Compound, Symmetry, System, Theory, Remark, Formation energy from the elements [eV/atom], observed
rhombohedral Re2Pt2SnSb, "R3m, no. 160", -, PW91, doubtful: it includes the strain energy of another functional's geometry, 0.62, -
3R-tungsten disulfide, "R3m, no. 160", -, PBE+D3(BJ), -, -0.95, "WS2 (hexagonal, P63/mmc): formation enthalpy -259.4 kJ/mol (298 K)"
hexagonal WReS2Te2, "P-6m2, no. 187", -, PBE+D3(BJ), -, -0.34, -
CdZrO2Se, P4/mmm, -, DFT (PBE), doubtful: it includes the strain energy of another functional's geometry, -1.79, -
Tl2Te5, I4/m, -, DFT (PBE), -, -0.04, -
hexagonal TiNb2CN2, "P-6m2, no. 187", -, PET-OMat-S (machine-learned potential), -, -0.96, -
orthorhombic Hf2SeS, "Imm2, no. 44", -, LAK, doubtful: it includes the strain energy of another functional's geometry, -1.33, -
orthorhombic Ba2PbP2, "Cmc21, no. 36", -, DFT (PBEsol), -, -0.77, -
tetragonal CsGeI2Br, "P4/mmm, no. 123", -, RPBE, doubtful: it includes the strain energy of another functional's geometry, -0.91, -
monoclinic HfZrV2S8, "P2/m, no. 10", ferromagnetically ordered, r2SCAN+rVV10, doubtful: it includes the strain energy of another functional's geometry, -1.41, -
Ge3Sn, P3m1, -, DFT (PBE), -, 0.05, -
Ba3La2Bi3, P-4m2, -, PBE+D3(BJ), doubtful: it includes the strain energy of another functional's geometry, -0.59, -
orthorhombic Ga3PAs2, "Imm2, no. 44", -, MACE-MPA-0 (machine-learned potential), -, -0.38, -
monoclinic Bi5Sb3S12, "Pm, no. 6", -, PET-OMAD-S (machine-learned potential), -, -0.36, -
tetragonal InAl2N2As, "I-4m2, no. 119", -, rev-vdW-DF2, -, -0.47, -
rhombohedral In7P4As3, "R3m, no. 160", -, PET-OMat-S (machine-learned potential), -, -0.23, -
SrAl2NbO6, P-3m1, -, MACE-MPA-0 (machine-learned potential), -, -2.76, -
monoclinic NbPt2Se6, "C2/m, no. 12", -, vdW-DF-cx, -, -0.42, -
orthorhombic Pb4Sn2S4TeSe, "Amm2, no. 38", -, PET-OMAD-S (machine-learned potential), -, -0.44, -
rhombohedral Zr2Ta3C5, "R-3m, no. 166", -, MACE-MPA-0 (machine-learned potential), -, -0.76, -
beta-bismuth monoiodide, -, initialized in form 1 of C2/m, r2SCAN+D3(BJ), doubtful: it includes the strain energy of another functional's geometry, -0.51, formation enthalpy -13.33 kcal/mol (298 K)
cubic CuCoAl2, "Fm-3m, no. 225", -, SevenNet-0 (machine-learned potential), -, -0.41, -
tetragonal Sn2SbTaO6, "I4/m, no. 87", -, r2SCAN meta-GGA, doubtful: it includes the strain energy of another functional's geometry, -1.64, -
rhombohedral Li2GeMoSe6, "R-3, no. 148", -, DFT-LDA, doubtful: it includes the strain energy of another functional's geometry, -0.39, -
Pb3SnSTe3, P4/mmm, -, DFT (PBEsol), -, -0.36, -
CoZnTi2O6, P1, -, PBE+U, -, -2.71, -
orthorhombic Hg2TeS, "Fmmm, no. 69", -, r2SCAN meta-GGA, doubtful, 0.13, -
orthorhombic Fe5Ni, "Cmmm, no. 65", -, PET-OMat-S (machine-learned potential), -, 0.02, -
Na3Fe3PtO8, R-3m, -, DFT (PBE), not the ground state; doubtful: it includes the strain energy of another functional's geometry, -1.19, -
ScGaAl2N4, P-42m, -, DFT (PBE), -, -1.32, -
monoclinic MgZnO2, "Pm, no. 6", -, DFT (PBE), -, -2.05, -
rhombohedral GeBi2S2Te2, "R3m, no. 160", -, DFT-LDA, doubtful: it includes the strain energy of another functional's geometry, -0.19, -